{"formula": "P42/mnm ZnF2(110) on I-42d AgInTe2(001), fit 2", "xc": "r2SCAN+rVV10", "work of separation [J m⁻²]": 0.686, "shortest distance across the interface [angstrom]": 2.16, "interface dipole (ID) [eV]": 0.206}
{"formula": "bismuth vanadate (010) [C2/c] on top of GeAsSe(001) [Pnna]", "xc": "r2SCAN+rVV10", "work of separation [J m⁻²]": 0.354, "shortest distance across the interface [angstrom]": 3.06, "interface dipole (ID) [eV]": 0.418}